Calculated properties

Within r2SCAN on HSE06 geometries, the P_Si–F_C center in 4H-SiC (4H polytype, charge +1, spin 1/2, on the hexagonal site of Si and the quasi-cubic site of C, about C1 symmetry, nucleus: C with 4 Si at 1.88 to 1.89 Å, 1.88 Å from the atom with the most spin) (remark: in a test radical the isotropic part was over 25% off the all-electron value) is found to have an isotropic ¹³C hyperfine coupling constant of 11.7 MHz and a ¹³C anisotropic hyperfine parameter b (A∥ = a + 2b) of 3.30 MHz.